Simulation summary

BLYP run on Pb5Sn2Se7 in Immm, #71, Immm order with 43% unlike pairs (remark: doubtful: the gap is so narrow that the bands may be inverted) finished: mean electron effective mass = 0.11 m_e
HSE06 hybrid DFT run on MgInAlTe4 in I-4, #82 finished: mean electron effective mass = 0.43 m_e
GGA-PBEsol run on Fr3HCl2 in P-3m1, #164 finished: mean electron effective mass = 0.42 m_e
SCAN run on Y4S3O4 in Amm2, at 4.5 GPa finished: mean electron effective mass = 0.38 m_e